Calculated properties

Within LAK on r2SCAN geometries, an O atom (bonded to 4 Zn; 2.58 Å from the defect) at interstitial H (charge -1; as H on metal; nearest metals Zn at 1.6 Å, Zn at 1.7 Å, Zn at 2.4 Å, Zn at 2.4 Å and Zn at 3.0 Å) in a-GaZnO (Ga:Zn = 1:5) (remark: such values missed their lab check; a learned potential made the glass; usually not the lowest form at this charge) is found to have a quadrupole coupling C_Q of ¹⁷O of 2.59 MHz.
the reaction Ni(acac)2* → Ni(acac)* + acac* on Ni/Si-terminated NiSi(111) precovered with 2.6 Si per nm² (1.54 nm² cell, acac: acetylacetonate) was studied in optB88-vdW//rev-vdW-DF2 (remark: the same calculation in rev-vdW-DF2 missed its lab check on clean surfaces' barriers; DFT didn't follow the whole path; it binds differently on the clean surface; the clean surface's value is doubtful), where its energy of the transition state less that on the clean surface, both relative to the gas equals 0.82 eV.
Within LAK with a full core hole on r2SCAN geometries, an O atom (of a hydroxyl; neighbours Ga at 1.90 Å (which has 5 O), Zn at 2.10 Å (4 O), Zn at 2.13 Å (4 O); H at 0.993 Å; 0.99 Å from the defect) at interstitial H (charge +1; as a hydroxyl; nearest metals Ga at 2.3 Å, Zn at 2.4 Å, Zn at 2.5 Å, Zn at 2.5 Å and Ga at 2.9 Å) in amorphous InGaZnO4 of low density (5.53 g/cm³) (1 eV broadening, energy scale calibrated to ZnO's measured peak) (remark: not checked against measurements; a learned potential made the glass) is found to have a peak cross-section of the O K-edge absorption (the only peak) of 1.62 Mb.
Within ωB97M-V/C-PCM//B3LYP-D4, the aqueous reaction H2O + H16Ge10O2 (SMILES [OH][Ge]1([OH])[GeH]2[GeH2][GeH]3[GeH2][GeH]([GeH2]2)[GeH2][GeH]1[GeH2]3) → H18Ge10O3 (SMILES [OH][Ge]([OH])([OH])[GeH]1[GeH2][GeH]2[GeH2][GeH2][GeH2][GeH]([GeH2]2)[GeH2]1) (1 M undissociated species in pure water, implicit solvent only) (remark: checked against only a few measurements) is found to have a Gibbs energy of reaction at 25 °C of 23.8 kJ/mol.